Computed values

[r2SCAN+rVV10 on rescaled rev-vdW-DF2 geometries] Ir-doped stepped Mo(321) (one dopant atom on the Mo site 2.3 Å below the surface) (remark: the same calculation in rev-vdW-DF2 missed its lab check on pure metals): reaction energy ΔE for host + Ir(s) → Ir-substituted host + Mo(s) = 0.63 eV, energy change on moving the impurity to this site from an equivalent site 4.0 Å below the surface = 0.41 eV